Simulation summary

At the r2SCAN level, fcc Cu symmetric tilt Σ5 (210)/[001] GB with Ta solute (replacing the most tightly squeezed copper atom, one solute atom for every 0.86 nm²) (remark: this method missed its lab check) shows a dopant or impurity segregation energy, bulk Cu substitutional site as zero (negative if trapped) of -0.03 eV. According to RPBE, Al segregant at the N-terminated Cu(111)/TiN(111) coincidence interface (A = 0.66 nm² per solute, coincidence lattice of 4:3 surface meshes, azimuthal rotation 30°, TiN strained by -2.4% and -2.4%) (remark: not checked against measurements; an idealized interface, with no sites tried inside the TiN) has a lowest segregation energy, referenced to a substitutional site in bulk Cu (negative values favour segregation) of -0.49 eV.